Simulation summary

vdW-DF-C09 run on Zr2SSe3 [Pmm2] (remark: doubtful: it includes the strain energy of another functional's geometry) finished: enthalpy of formation = -1.4 eV per atom
MACE-MPA-0 (machine-learned potential) run on ZrPtSnSe6 [P3m1] (remark: doubtful: it includes the strain energy of another functional's geometry) finished: enthalpy of formation = -0.7 eV per atom
WC run on MgCdBe2S4 [No. 156] finished: enthalpy of formation = -1.0 eV per atom
WC run on ordered Sn0.5Si0.125Ge0.375 [No. 160] (remark: doubtful: it includes the strain energy of another functional's geometry) finished: enthalpy of formation = 0.1 eV per atom